First-principles data

| Compound | Space group | Case | Theory | Remark | top zone-centre optical mode [cm-1] |
|---|---|---|---|---|---|
| Cu2InGaS4 | I-4, tetragonal | +5.4% shear strain between [001] and [110] | hybrid DFT (HSE06) | without LO-TO splitting | 353 |